Calculations on In substituting for Ga (In<sub>Ga</sub>) (12-fold site) in IrGa<sub>2</sub> (P-62m, No. 189) (substituted fraction x = 1/18) with optB86b-vdW (remark: doubtful: it includes the strain energy of another functional's geometry) yield a substitution energy E<sub>sub</sub> of 0.94 eV. With vdW-DF-cx, we obtain for Ge substituting for O (Ge<sub>O</sub>) in BaWO<sub>4</sub> (C2/c, No. 15) (substituted fraction x = 1/16) (remark: doubtful: it includes the strain energy of another functional's geometry) a substitution energy E<sub>sub</sub> of 7.18 eV. With DFT-LDA, we obtain for Co substituting for Ni in YNi4Zn8 (C2/m) (1 in 8) (remark: doubtful: it includes the strain energy of another functional's geometry) a substitution energy E<sub>sub</sub> of 0.44 eV. With DFT (PBEsol), we obtain for As substituting for S (site 2 of 2) in Ag2In2S3Te (C2) (1 in 12) a substitution energy E<sub>sub</sub> of 1.45 eV.